Computed values

Within TASK, interstitial O near the interface of SiO2 on the polar faces of 4H-SiC (0.4 Å into the amorphous SiO2 from interface 2, the C face, (000-1), of 4H-SiC against SiO2, bonded to 1 C + 1 Si at charge +1, bonded to 3 Si at charge -2) (remark: one site in one model; the same calculation in HSE06 missed its lab check) is found to have a (0/-2) charge transition level above the VBM of 4H-SiC of 2.89 eV.
Within DFT (r2SCAN), a silicon vacancy close to the interface between an Al$_{2}$O$_{3}$ overlayer and 4H-SiC(0001) (Si-face 4H-SiC (0001) with Al$_{2}$O$_{3}$, interface 1, site 0.8 Å inside the 4H-SiC bonded to 3 C atoms and 1 O atoms) (remark: one site in one model; a metastable level in HSE06; the defect moves or rebonds away from this site; includes a wider rearrangement of the stack; a broken-symmetry spin state; the same calculation in HSE06 missed its lab check) is found to have a (0/-1) charge transition level above the VBM of 4H-SiC of 0.79 eV.